1. LaLuO$_{3}$, thin film exposing the (11$\bar{2}$0) face, around 8 Å in thickness, indices relative to the ordered structure's axes, outermost La exchanged for Al: PBE electron affinity 2.96 eV
2. ZrO2 (P42/nmc), (100) surface, 3.6 Å film: PBEsol electron affinity 2.64 eV [expt.: ZrO2 (phase not stated): electron affinity = 2.4 eV]
3. SnSb$_{2}$Te$_{4}$ (R$\bar{3}$m), isolated sheet, 1 monolayer: rVV10 electron affinity 4.48 eV
4. rocksalt CsCl, (001) slab, film thickness 6.9 Å: PBEsol electron affinity 1.07 eV
5. rhombohedral GeBiSbTe₄ (R3m), 2D sheet, 1 ML: rev-vdW-DF2 (remark: doubtful) electron affinity 4.99 eV
6. GaS, neutral S-on-Ga antisite in a sheet, 36-atom cell: HSE06@PBE (remark: doubtful) electron affinity 5.80 eV
7. CrTaO$_{4}$ (Pmn2$_{1}$), (100) slab, film thickness 6.1 Å: PBEsol electron affinity 4.78 eV
8. Zn$_{2}$SSe (P3m1), (11$\bar{2}$0) slab, film thickness 9.9 Å: revPBE+D3(BJ) electron affinity 3.58 eV